Hf₂Mo₃Nb (R-3m) by MN12-SX -> D(E) averaged from about 0.2 eV below to about 0.2 eV above EF 0.402 states/eV per atom
AgAu₂Fe₄ (Cmmm) by r²SCAN -> D(E) averaged from about 0.2 eV below to about 0.2 eV above EF 0.671 states/eV per atom, spin polarisation near the Fermi level -59.14 %, largest single-site spin moment (m_max) 2.857 μ_B
CoHfOsZr (F-43m) by r²SCAN -> atomic volume 16.9 Å3/atom
antifluorite GeMg₂, uniaxially strained by +1% along [001] by SevenNet-0 (machine-learned potential) -> E_strained − E_unstrained 0.382 meV atom⁻¹, σ (uniaxial, tension positive) 0.558 GPa
Au₃CoIn₃Sn (Pmm2), without spin polarization by r²SCAN -> D(E) averaged from about 0.4 eV below to about 0.4 eV above EF 0.545 states/eV per atom
Pb₂Si₁₃Sn (P-42m), (001) plane strained biaxially by +1.2% by GFN1-xTB (tight binding) -> E_strained − E_unstrained 2.136 meV atom⁻¹, average of the two in-plane principal stresses (tension taken as positive) 1.154 GPa
Al₂Mo₅W (P-4m2) by BEEF-vdW (remark: doubtful: it includes the strain energy of another functional's geometry) -> formation energy per atom -0.21 eV/atom
LaNaO₆Zr₂ (R3) by r²SCAN -> atomic volume 13.6 Å3/atom